Calculated properties

GGA-PBEsol gives BaZnC2O6 (R-3m) a ΔH_f of -1.90 eV per atom.
GGA-PBE predicts that HfZrO4 (C2/m) (remark: doubtful: it includes the strain energy of another functional's geometry) has a ΔH_f of -3.51 eV per atom.
r2SCAN meta-GGA predicts that Zn5S2Se2Te (I-4m2) has a ΔH_f of -0.81 eV per atom.
SevenNet-l3i5 (machine-learned potential) gives Ba2TiSnO6 (Pmm2) a ΔH_f of -2.64 eV per atom.
DFT-LDA predicts that Pb2Cd4Se3Te3 (P3m1) has a ΔH_f of -0.25 eV per atom.
DFT-LDA predicts that Sc2PbZrO6 (Pmn21) (remark: doubtful: it includes the strain energy of another functional's geometry) has a ΔH_f of -3.29 eV per atom.
AM05 gives Ni2CuIn (F-43m) (remark: doubtful: it includes the strain energy of another functional's geometry) a ΔH_f of -0.01 eV per atom.
DFT-LDA gives Ga3BP3Sb (Pmm2) a ΔH_f of -0.14 eV per atom.
r2SCAN meta-GGA gives TaNiAl2 (I4/mmm) a ΔH_f of -0.06 eV per atom.
GGA-PBEsol gives Ba3TaHf2O9 (P4/mmm) (remark: doubtful: it includes the strain energy of another functional's geometry) a ΔH_f of -3.29 eV per atom.
rev-vdW-DF2 gives PbSiBiSb (R3m) a ΔH_f of 0.24 eV per atom.
GGA-PBE gives Nd5Fe6Bi18 (F-43m) a ΔH_f of -0.07 eV per atom.
GGA-PBE predicts that ordered Si0.5Ge0.5 (P6_3/mmc) has a ΔH_f of 0.35 eV per atom.
MACE-MPA-0 (machine-learned potential) predicts that Zr6NbGeO16 (C2) has a ΔH_f of -3.22 eV per atom.
MACE-MPA-0 (machine-learned potential) gives Ca2GeO4 (Pbam) a ΔH_f of -2.60 eV per atom.
GGA-PBEsol predicts that MgCdZn2S4 (Amm2) has a ΔH_f of -0.86 eV per atom.
PBE+D3(BJ) predicts that ordered W0.5Mo0.5Te2 (Pmn2_1) has a ΔH_f of -0.17 eV per atom.
DFT-LDA gives In3GaAsSb3 (Cm) (remark: doubtful: it includes the strain energy of another functional's geometry) a ΔH_f of -0.13 eV per atom.
PET-OMAD-S (machine-learned potential) gives SnGeSi4N8 (Pm) a ΔH_f of -0.76 eV per atom.
GGA-PBE predicts that Co3Ni3Cd2C2 (P4mm) has a ΔH_f of 0.06 eV per atom.
AM05 predicts that NaSn3 (Pm-3m) has a ΔH_f of -0.12 eV per atom.
r2SCAN meta-GGA predicts that Sn2PbSi (R3m) has a ΔH_f of 0.20 eV per atom.
PBE+U predicts that TlMnW2O8 (P2/c) has a ΔH_f of -1.98 eV per atom.
GGA-PBEsol predicts that Ga5InAs6 (P3m1) has a ΔH_f of -0.28 eV per atom.